{"formula": "perovskite SrTiO3 with 1 Bi for Sr and 1 Sc for Ti in 8 formula units", "case": "one quasi-random cell, stress-free, space group R3", "xc": "r2SCAN+rVV10", "remark": "not checked against measurements", "average Sr bond length [Å]": 2.709, "length of the shortest bond to any strontium atom [Å]": 2.535, "effective coordination number of Sr": 10.3, "largest deviation of Sr from its ideal lattice site [Å]": 0.16, "average Bi bond length [Å]": 2.391, "length of the shortest bond to any bismuth atom [Å]": 2.284}